| compound | space group | system | functional | result |
|---|---|---|---|---|
| Y9Al3SO2 | P-3m1, #164 | -0.75% uniaxial strain along [0001] | r2SCAN meta-GGA | density of states within about 0.4 eV of the Fermi level 0.607 states/eV per atom; energy relative to the unstrained cell 0.419 meV/atom; uniaxial stress, positive in tension -0.801 GPa |
| Ta5Cr2 | R-3m, #166 | +1.5% biaxial strain in the (0001) plane | optB86b-vdW | theoretical band gap 0.00 eV |